SiCP2 (P21) | DFT (LDA) | D(E) averaged from about 0.4 eV below to about 0.4 eV above EF: 0.258 states/eV per atom
cubic CoV₃ (Pm3̄n), -1% uniaxial strain along [001] | DFT (r2SCAN) | D(E) averaged from about 0.2 eV below to about 0.2 eV above EF: 0.643 states/eV per atom | E(ε) − E(0): 1.516 meV atom⁻¹ | uniaxial normal stress (compression negative): -3.973 GPa